Calculated properties

B3LYP-D4/C-PCM gives the second transition state in the aqueous cleavage of the Si-F bond of Si(OSiH3)(OH)2-F (a cluster model of fluorinated SiO2) by water (helped by HF) (3 further explicit waters, etchant at 1 mol/L, associative path; at this point: Si-F breaks and H transfer) a Si–F distance to the leaving group of 2.169 Å and an absolute value of the imaginary frequency of 143 cm⁻¹.